DFT results

Crystal; Space group; Case; Functional; Remark; Surface energy [J m-2]
Np2Pd2In (100); P4/mbm; 3.8 Å film; PBEsol; not the ground state; 1.48
dimolybdenum carbide (110); Pnnm; 10.4 Å film; r2SCAN; -; 2.89
Ga5NAs4 (100); Imm2; 7.7 Å film; PET-OMAD-S (machine-learned potential); -; 0.55
R-Nb2O5; C2/m; (010) surface, 7.6 Å film; HSE03; doubtful: it includes the strain energy of another functional's geometry; 0.69